Simulation summary

compound & case & functional & remark & energy of the transition state less that on the clean surface, both relative to the gas [eV] \\
\hline
the reaction SiHCl3* → SiHCl2* + Cl* on Si-terminated tetragonal MoSi2(112) precovered with 3.6 (Cp) per nm² & 1.65 nm² cell & optB88-vdW//rev-vdW-DF2 & the same calculation in rev-vdW-DF2 missed its lab check on clean surfaces' barriers; the barrier may be too high, as the path starts above the reactants' lowest state; the layer rearranges into a higher form than its reference, and a lower one may exist; the search may have missed a lower arrangement of the layer; DFT didn't follow the whole path; the clean surface's cell may differ in width & 1.14 \\
reaction Ru(CH2CHCHCH2)(PhEt)* + O* → Ru(PhEt)* + CH2CHCHCH2O* on Ru(0001) precovered with 7.5 O per nm² & 1.59 nm² cell, PhEt: ethylbenzene & RPBE//rev-vdW-DF2 & the barrier may be far too high, as the path may not begin at the reactant's lowest pose; the clean surface was searched harder than the layer; only an estimate, as no saddle converged; the clean surface's cell may differ in width; the clean surface's value is doubtful; it binds differently on the clean surface & 1.34 \\
reaction Rh(acac)(cod)* → Rh(CH3C(O)CHC(CH2)O)(cod)* + H* on Rh(211) precovered with 4.5 Si per nm² & 1.78 nm² cell, acac: acetylacetonate, cod: 1,5-cyclooctadiene & r2SCAN+rVV10//rev-vdW-DF2 & the same calculation in rev-vdW-DF2 missed its lab check on clean surfaces' barriers; the clean surface was searched harder than the layer; the slab's lower magnetic state isn't used; it binds differently on the clean surface & 0.59 \\
reaction TiCpCl3* → Ti(cyclo[CCHCHCHCH])Cl3* + H* on Al-terminated Al3Ti(110) precovered with 2.9 CH3CH(CH2)CH3 per nm² & 1.4 nm² cell & r2SCAN+rVV10//rev-vdW-DF2 & the same calculation in rev-vdW-DF2 missed its lab check on clean surfaces' barriers; the layer rearranges into a higher form than its reference, and a lower one may exist; the search may have missed a lower arrangement of the layer & 0.15 \\
HCHO(ads) → HCO(ads) + H(ads) on Ir(111) at a Cl precoverage of 7.8 nm⁻² & 1.03 nm² cell & r2SCAN+rVV10//rev-vdW-DF2 & the same calculation in rev-vdW-DF2 missed its lab check on clean surfaces' barriers; the layer rearranges into a higher form than its reference, and a lower one may exist; the search may have missed a lower arrangement of the layer; the clean surface's value is doubtful & 0.95 \\